Calculated properties

Formula	Theory	Remark	Result
P63/mmc Tm(0001) on Fm-3m ZrO2(111)	r2SCAN+rVV10	this method failed a lab check: work of separation	work per unit area to separate the interface into two free surfaces 2.33 J/m2
Fm-3m Au(100) on P4/nmm LaSF(001)	r2SCAN+rVV10	this method failed a lab check: work of separation	work per unit area to separate the interface into two free surfaces 1.02 J/m2
R-3m AgScO2(01-12) on P42/mnm SnO2(110)	r2SCAN+rVV10	-	work per unit area to separate the interface into two free surfaces 1.82 J/m2; closest atomic contact across the interface 2.06 Å; interface dipole potential step ΔV -2.29 eV
AuZn(100)/Zr5Te6(11-20)	r2SCAN+rVV10	-	work per unit area to separate the interface into two free surfaces 1.96 J/m2; closest atomic contact across the interface 2.70 Å; contact potential difference Φ(AuZn) − Φ(Zr5Te6) 1.26 eV
Os(0001) in contact with Si-terminated FeSi-structured CoSi(111)	r2SCAN+rVV10	-	reversible work per unit area to separate the interface into two free surfaces 4.20 J/m2; adhesion energy Wad (capped at twice the metal's surface energy) 4.20 J/m2; angle of contact 81 degrees; interfacial separation 1.73 Å
ZrRh3(110)/ScAl3N4(010) [wurtzite (11-20)]	r2SCAN+rVV10	this method failed a lab check: work of separation	work per unit area to separate the interface into two free surfaces 2.44 J/m2
LaP(100)/YNiBi(100)	r2SCAN+rVV10	-	work per unit area to separate the interface into two free surfaces 1.48 J/m2; closest atomic contact across the interface 2.33 Å; interface dipole potential step ΔV -0.50 eV
Au(110)/LaScO3(001)	r2SCAN+rVV10	this method failed a lab check: work of separation	work per unit area to separate the interface into two free surfaces 1.11 J/m2
PdHg(101)/GeAsSe(001)	r2SCAN+rVV10	this method failed a lab check: work of separation	work per unit area to separate the interface into two free surfaces 0.65 J/m2
tetragonal ZrO2(100)/Gd2Sn2O7(110)	r2SCAN+rVV10	-	work per unit area to separate the interface into two free surfaces 1.83 J/m2; closest atomic contact across the interface 1.96 Å; interface dipole potential step ΔV 0.29 eV
K3OI(100)/PbZrO3(001)	r2SCAN+rVV10	-	work per unit area to separate the interface into two free surfaces 1.93 J/m2; closest atomic contact across the interface 1.96 Å; interface dipole potential step ΔV -2.17 eV
ZrN(100)/hexagonal La(0001)	r2SCAN+rVV10	-	work per unit area to separate the interface into two free surfaces 1.91 J/m2; closest atomic contact across the interface 2.63 Å; contact potential difference Φ(ZrN) − Φ(La) -1.13 eV
AuSn4(010)/CoF2(110)	r2SCAN+rVV10	this method failed a lab check: work of separation	work per unit area to separate the interface into two free surfaces 0.52 J/m2
Ti5Si3(0001)/GaP(111)B	r2SCAN+rVV10	this method failed a lab check: work of separation	work per unit area to separate the interface into two free surfaces 2.96 J/m2
Fm-3m HfC(100) on P63/mmc WSe2(0001)	r2SCAN+rVV10	this method failed a lab check: work of separation	work per unit area to separate the interface into two free surfaces 0.53 J/m2
Pbcn Mo2C(010) on I4/mcm FeSn2(110)	r2SCAN+rVV10	-	work per unit area to separate the interface into two free surfaces 3.20 J/m2; closest atomic contact across the interface 2.00 Å; contact potential difference Φ(Mo2C) − Φ(FeSn2) -0.02 eV
AgIn5Se8(001)/ZnRh2O4(100)	r2SCAN+rVV10	-	work per unit area to separate the interface into two free surfaces 1.49 J/m2; closest atomic contact across the interface 2.11 Å; interface dipole potential step ΔV 0.24 eV
HfRu(110)/La2Hf2O7(110)	r2SCAN+rVV10	this method failed a lab check: work of separation	work per unit area to separate the interface into two free surfaces 1.23 J/m2
Ti2AlN(0001)/LaNbO4(22-1)	r2SCAN+rVV10	this method failed a lab check: work of separation	work per unit area to separate the interface into two free surfaces 2.60 J/m2
KSmS2(0001)/V2O5(001)	r2SCAN+rVV10	-	work per unit area to separate the interface into two free surfaces 0.60 J/m2; closest atomic contact across the interface 2.60 Å; interface dipole potential step ΔV -4.93 eV
ZnTe(110)/rhombohedral GeTe(11-20)	r2SCAN+rVV10	-	work per unit area to separate the interface into two free surfaces 0.67 J/m2; closest atomic contact across the interface 2.68 Å; interface dipole potential step ΔV -0.01 eV
TiSi2(111) [Fddd]/HfS3(001)	r2SCAN+rVV10	this method failed a lab check: work of separation	work per unit area to separate the interface into two free surfaces 0.33 J/m2
MgO(100)/cubic ZnS(110)	r2SCAN+rVV10	-	work per unit area to separate the interface into two free surfaces 0.34 J/m2; closest atomic contact across the interface 2.79 Å; interface dipole potential step ΔV -0.29 eV
RbTbSe2(10-14)/TiPtSn(110)	r2SCAN+rVV10	-	work per unit area to separate the interface into two free surfaces 1.03 J/m2; closest atomic contact across the interface 2.61 Å; interface dipole potential step ΔV -1.30 eV